compound & symmetry & system & functional & remark & result \\
\hline
Si(110):H with one H on every atop site & - & band of the bend of SiH bonded to three Si (6 modes per cell) at the reacting site before the step Si-H* + SiMe3(NMe2) → Si-SiMe3* + HNMe2, 1.3 nm² cell & r2SCAN+rVV10 & - & harmonic wavenumber of the band's lowest mode 615 cm-1; harmonic wavenumber of the band's highest mode 636 cm-1 \\
amorphous Al2O3 surface with OH at an areal density of 7.2 nm⁻² & - & surface Al atom (bonded to 5 O; 1.9 Å below the adsorbate-free surface's top heavy atom) beside intact adsorbed AlMe2(OiPr), coverage 0.90 per nm² & r2SCAN on r2SCAN+rVV10 geometries & one small patch, and a learned potential made the glass; the surface is metastable, as it has a lower form; a bond of the surface opens & Bader charge of Al (ground state) 2.50 e; Bader charge of Al (with the core hole, counting its charge) 2.95 e \\
AlH2* → AlH* + H* on W(110) & - & - & r2SCAN+rVV10//rev-vdW-DF2 & the same calculation in rev-vdW-DF2 missed its lab check & activation barrier from the adsorbed reactant 0.07 eV \\
Ru (ruthenium) & P63/mmc, No. 194 & randomly distributed C interstitials, 6.2 per 100 lattice sites & PBEsol & - & density of states at the Fermi level 0.77 states/(eV atom) \\
amorphous In-Ga oxide (In:Ga = 1:5) & - & Ga atom (bonded to 4 O at 1.83 to 1.86 Å) (the highest in coupling of 3 such), defect-free, quenched sample 2 & r2SCAN with semicore states & such values missed their lab check; a learned potential made the glass & quadrupole coupling C_Q of ⁷¹Ga 23.3 MHz \\
gas-phase dissociation Fe(C2Me2)(CO)3 → Fe(C2Me2)(CO)2 + CO & - & C2Me2: 2-butyne & r2SCAN-D4//ωB97X-D3(BJ) & not checked against measurements; the double hybrid and the other functionals disagree & bond dissociation energy at 0 K 1.89 eV \\
the asymmetric 49.1° tilt grain boundary about [111], (0 1 -1)/(-4 5 -1) in fcc Ir & - & - & LAK + Landauer transport & the same calculation in r2SCAN missed its lab check; a form of nearly equal energy has another resistance & specific resistance 0.603 fΩ m²; mean electron reflection probability (incident from the (0 1 -1) grain) 53.8 %; mean electron reflection probability (incident from the (-4 5 -1) grain) 55.1 %; Landauer conductance per area 0.9023 ×10¹⁵ S/m² \\
the gas-phase oxidative addition RhCp(CO) + CH3CH2I → Rh(C2H5)CpI(CO) & - & - & r2SCAN-D4//ωB97X-D3(BJ) & the same calculation in ωB97M-V missed its lab check on transition metals' reaction enthalpies & reaction enthalpy at 298 K -210.7 kJ/mol \\
amorphous HfO2 surface with OH at an areal density of 6.7 nm⁻² & - & O atom (bonded to C, and to Hf of the surface) of intact adsorbed HCOOH, coverage 0.84 per nm² & r2SCAN ΔSCF on r2SCAN+rVV10 geometries & not checked against measurements; one small patch, and a learned potential made the glass; at best metastable, as a reacted form is lower; less sure, as electrons probably drifted into a level that the hole pulls down & core-level O 1s binding-energy shift (relative to O bonded to C in gaseous HCOOH) -1.28 eV; final-state (screening) part of the O 1s shift (relative to O bonded to C in gaseous HCOOH) -1.77 eV \\
non-crystalline In-Ga oxide of metal composition In:Ga = 1:2 & - & Ga atom (bonded to 5 O at 1.87 to 1.96 Å), defect-free, quenched sample 2 & HSE06 on r2SCAN geometries & such values missed their lab check; a learned potential made the glass & quadrupole coupling C_Q of ⁷¹Ga -11.3 MHz \\
2H-phase MoS2 (P63/mmc) with 12.5% substitution of V for Mo (dopant density 2.3×10²¹ cm⁻³) & - & bulk layered crystal, periodic array of neutral dopants, at the undoped r2SCAN+rVV10 lattice & r2SCAN on r2SCAN+rVV10 geometries & not checked against measurements & change from spin-orbit coupling in the Fermi level's depth in the band (undoped host with as many holes in rigid bands) -0.013 eV \\
stepped 4H-SiC(0001) surface with bilayer steps, H-terminated except at the reaction site & - & reaction C2H4(g) → C2H4* (addition to dangling bonds; one C atom bonds to each site) at two neighbouring atoms of a step's edge (bare C and bare C), 2.62 nm² cell & r2SCAN+rVV10 & this method missed its lab check on barriers; a spin crossing wasn't calculated; a structure isn't fully relaxed; its electronic state is in doubt & activation barrier (from the adsorbed state) 0.30 eV; transition-state energy (relative to the separated reactants) 0.06 eV; reverse barrier 3.11 eV; overall barrier (largest rise from any state to a later one) 0.30 eV \\
Rh (single atom) / free-standing pristine hexagonal SiO2 bilayer & - & - & rev-vdW-DF2 on r2SCAN+rVV10 geometries & not checked against measurements & barrier to pass through the sheet from where it lands 0.22 eV; barrier to pass through the sheet from its deepest site 0.23 eV \\
bixbyite indium(III) oxide & - & Se at the O position, neutral, 1e20 defects/cm³ & HSE06 (partly with r2SCAN force constants) + T-matrix and Boltzmann transport & the same calculation in r2SCAN missed its lab check & lattice thermal conductivity at 300 K (free paths limited by boundaries to 20 nm) 3.26 W/(m K); lattice thermal conductivity at 300 K (free paths limited by boundaries to 100 nm) 5.01 W/(m K); lattice thermal conductivity at 300 K (free paths limited by boundaries to 1000 nm) 8.13 W/(m K) \\
a-SiO2 slab with 4.1 surface OH per nm² & - & reaction O-H* + MoCl5 → O-MoCl4* + HCl at a full inhibitor layer of butanoic acid (bound by nPrCOOH + OH* → C4H7O2* + H2O; 3.4 per nm²), 1.45 nm² cell & rev-vdW-DF2//r2SCAN+rVV10 & not checked against measurements; one patch of a glass that a learned potential made; the slab has a lower form & reaction energy (from the separated reactants to the adsorbed products) 1.34 eV \\
S in place of one Mo atom 3.0 Å below the Mo(100) surface & - & - & rev-vdW-DF2 & this method missed its lab check on pure metals & substitution energy (S taken from gaseous H2S minus H2, Mo returned to solid Mo) 0.70 eV; segregation energy (from the like site 4.6 Å deep, negative if this site is favored) -0.78 eV \\